Simulation summary

- indium zinc oxide (amorphous, 5 In per 1 Zn), In atom (bonded to 6 O; 3.54 Å from the defect) at interstitial H (charge +1; as a hydroxyl; nearest metals In at 2.6 Å, In at 2.7 Å, In at 2.9 Å, In at 3.0 Å and In at 3.2 Å): HSE06 on r²SCAN geometries (remark: such values missed their lab check, which had only other elements; a learned potential made the glass) ¹¹⁵In quadrupolar coupling constant C_Q 240 MHz
- a-In–Ga–Zn–O with cation ratio In:Ga:Zn = 2:1:1, In atom (bonded to 5 O; 3.80 Å from the defect) at an O vacancy holding one H (charge -1; as H on metal; the missing O was bonded to 2 In and 1 Ga; nearest metals In at 1.9 Å, Ga at 2.1 Å, In at 2.3 Å, Zn at 2.7 Å and Zn at 3.2 Å): LAK on r²SCAN geometries (remark: such values missed their lab check, which had only other elements; a learned potential made the glass; it may ionize in a larger cell; metals trap two of the electrons, and in HSE06 such forms are almost never as stable as charge +1) ¹¹⁵In quadrupolar coupling constant C_Q -298 MHz
- a-In–Ga–Zn–O with cation ratio In:Ga:Zn = 2:1:2, In atom (bonded to 6 O; 3.20 Å from the defect) at an O vacancy holding one H (charge +1; as H on metal; the missing O was bonded to 2 Ga and 1 Zn; nearest metals Ga at 1.8 Å, Zn at 2.1 Å, Ga at 2.3 Å, Zn at 2.9 Å and In at 3.2 Å): HSE06 on r²SCAN geometries (remark: such values missed their lab check, which had only other elements; a learned potential made the glass) ¹¹⁵In quadrupolar coupling constant C_Q -283 MHz
- amorphous InGaZnO4 of low density (5.53 g/cm³), In atom (bonded to 5 O at 2.07 to 2.28 Å), defect-free, quenched sample 8: r²SCAN with semicore states (remark: such values missed their lab check, which had only other elements; a learned potential made the glass) ¹¹⁵In quadrupolar coupling constant C_Q -271 MHz
- amorphous In-Ga-Zn oxide (In:Ga:Zn = 5:1:6), In atom (with a share of the trapped electrons; neighbours O at 2.15, 2.17, 2.18, 2.22 and 2.29 Å; nearest metal In at 2.94 Å; 1.89 Å from the defect) at an O vacancy holding one H (charge -1; as H on metal; the missing O was bonded to 2 In and 2 Zn; nearest metals In at 1.6 Å, In at 1.9 Å, In at 2.5 Å, Zn at 2.5 Å and Zn at 2.8 Å): HSE06 on r²SCAN geometries (remark: such values missed their lab check, which had only other elements; a learned potential made the glass; it may ionize in a larger cell; metals trap two of the electrons, and in HSE06 such forms are almost never as stable as charge +1; includes a lasting rearrangement of the glass) ¹¹⁵In quadrupolar coupling constant C_Q 94 MHz, η (EFG) 0.66
- amorphous In-Zn oxide (In:Zn = 1:2), In atom (bonded to 6 O; 2.78 Å from the defect) at interstitial H (charge -1; as a hydroxyl; nearest metals Zn at 2.4 Å, In at 2.4 Å, In at 2.8 Å, Zn at 3.0 Å and In at 3.0 Å): HSE06 on r²SCAN geometries (remark: such values missed their lab check, which had only other elements; a learned potential made the glass; it may ionize in a larger cell; metals trap two of the electrons, and in HSE06 such forms are almost never as stable as charge +1) ¹¹⁵In quadrupolar coupling constant C_Q -154 MHz
- a-In–Ga–Zn–O with cation ratio In:Ga:Zn = 10:1:1, In atom (bonded to 5 O at 2.05 to 2.16 Å), defect-free, quenched sample 1: r²SCAN with semicore states (remark: such values missed their lab check, which had only other elements; a learned potential made the glass) ¹¹⁵In quadrupolar coupling constant C_Q -223 MHz
- amorphous In-Zn oxide (In:Zn = 1:1), In atom (bonded to 6 O at 2.18 to 2.28 Å), defect-free, quenched sample 2: LAK on r²SCAN geometries (remark: such values missed their lab check, which had only other elements; a learned potential made the glass) ¹¹⁵In quadrupolar coupling constant C_Q 169 MHz
- amorphous In-Ga-Zn oxide (In:Ga:Zn = 1:1:2), In atom (bonded to 6 O; 3.77 Å from the defect) at interstitial H (charge +1; as a hydroxyl; nearest metals Ga at 2.3 Å, Zn at 2.4 Å, Ga at 2.7 Å, Zn at 2.9 Å and Ga at 3.6 Å): LAK on r²SCAN geometries (remark: such values missed their lab check, which had only other elements; a learned potential made the glass) ¹¹⁵In quadrupolar coupling constant C_Q -165 MHz
- amorphous-phase In2O3, In atom (bonded to 6 O at 2.10 to 2.29 Å), defect-free, quenched sample 1: LAK on r²SCAN geometries (remark: such values missed their lab check, which had only other elements; a learned potential made the glass; the sign means little, as η is near 1) ¹¹⁵In quadrupolar coupling constant C_Q 173 MHz
- a-In–Ga–Zn–O with cation ratio In:Ga:Zn = 4:2:3, In atom (bonded to 4 O; to 5 O without the defect; 2.70 Å from the defect) at an O vacancy (charge 0; the missing O was bonded to 3 In and 1 Zn; nearest metals In at 1.7 Å, In at 2.1 Å, Zn at 2.4 Å, In at 2.7 Å and Zn at 3.1 Å): HSE06 on r²SCAN geometries (remark: such values missed their lab check, which had only other elements; a learned potential made the glass; it may ionize in a larger cell; the sign means little, as η is near 1) ¹¹⁵In quadrupolar coupling constant C_Q -85 MHz
- indium zinc oxide (amorphous, 2 In per 1 Zn), In atom (bonded to 5 O; 3.51 Å from the defect) at an O vacancy holding one H (charge +1; as H on metal; the missing O was bonded to 3 In; nearest metals In at 1.8 Å, In at 2.1 Å, In at 3.5 Å, In at 3.6 Å and In at 3.6 Å): LAK on r²SCAN geometries (remark: such values missed their lab check, which had only other elements; a learned potential made the glass; includes a lasting rearrangement of the glass) ¹¹⁵In quadrupolar coupling constant C_Q -188 MHz
- a-In–Ga–Zn–O with cation ratio In:Ga:Zn = 1:3:2, In atom (with a share of the trapped electrons; neighbours O at 2.07, 2.17 and 2.24 Å; nearest metal In at 2.91 Å; 1.82 Å from the defect) at an O vacancy (charge 0; the missing O was bonded to 2 In, 1 Ga and 1 Zn; nearest metals In at 1.8 Å, In at 1.9 Å, Ga at 2.2 Å, Zn at 2.5 Å and Ga at 3.6 Å): r²SCAN (remark: such values missed their lab check, which had only other elements; a learned potential made the glass; the sign means little, as η is near 1) ¹¹⁵In quadrupolar coupling constant C_Q 286 MHz, η (EFG) 0.92
- indium gallium oxide (amorphous, 3 In per 1 Ga), In atom (bonded to 6 O; to 5 O without the defect; 2.76 Å from the defect) at interstitial H (charge +1; as a hydroxyl; nearest metals In at 2.7 Å, In at 2.8 Å, In at 2.8 Å, In at 3.0 Å and In at 3.0 Å): LAK on r²SCAN geometries (remark: such values missed their lab check, which had only other elements; a learned potential made the glass; includes a lasting rearrangement of the glass) ¹¹⁵In quadrupolar coupling constant C_Q -388 MHz
- indium gallium oxide (amorphous, 1 In per 2 Ga), In atom (bonded to 6 O; 3.95 Å from the defect) at interstitial H (charge -1; as H on metal; nearest metals In at 1.8 Å, Ga at 2.1 Å, Ga at 3.1 Å, Ga at 3.4 Å and Ga at 3.7 Å): LAK on r²SCAN geometries (remark: such values missed their lab check, which had only other elements; a learned potential made the glass; usually not the lowest form at this charge) ¹¹⁵In quadrupolar coupling constant C_Q 91 MHz
- amorphous In-Ga-Zn oxide (In:Ga:Zn = 4:1:1), In atom (with a share of the trapped electrons; neighbours O at 2.23, 2.31, 2.33, 2.33 and 2.41 Å; nearest metal In at 2.94 Å; 1.62 Å from the defect) at an O vacancy (charge 0; the missing O was bonded to 2 In and 1 Ga; nearest metals In at 1.6 Å, In at 1.8 Å, Ga at 2.8 Å, In at 3.2 Å and In at 3.9 Å): r²SCAN (remark: such values missed their lab check, which had only other elements; a learned potential made the glass; includes a lasting rearrangement of the glass; the sign means little, as η is near 1) ¹¹⁵In quadrupolar coupling constant C_Q 204 MHz, η (EFG) 0.93
- a-In–Ga–Zn–O with cation ratio In:Ga:Zn = 3:1:1, In atom (bonded to 6 O at 2.06 to 2.40 Å), defect-free, quenched sample 3: r²SCAN with semicore states (remark: such values missed their lab check, which had only other elements; a learned potential made the glass) ¹¹⁵In quadrupolar coupling constant C_Q -259 MHz
- amorphous In-Ga-Zn oxide (In:Ga:Zn = 5:1:3), In atom (bonded to 5 O at 2.02 to 2.25 Å), defect-free, quenched sample 2: r²SCAN (remark: such values missed their lab check, which had only other elements; a learned potential made the glass; the sign means little, as η is near 1) ¹¹⁵In quadrupolar coupling constant C_Q 194 MHz, η (EFG) 0.90
- a-In–Ga–Zn–O with cation ratio In:Ga:Zn = 2:1:3, In atom (bonded to 6 O; 3.60 Å from the defect) at interstitial H (charge -1; as H on metal; nearest metals Zn at 1.6 Å, Zn at 1.9 Å, Zn at 2.8 Å, Zn at 3.0 Å and In at 3.1 Å): HSE06 on r²SCAN geometries (remark: such values missed their lab check, which had only other elements; a learned potential made the glass; the structure isn't a minimum in HSE06; usually not the lowest form at this charge; the sign means little, as η is near 1) ¹¹⁵In quadrupolar coupling constant C_Q 318 MHz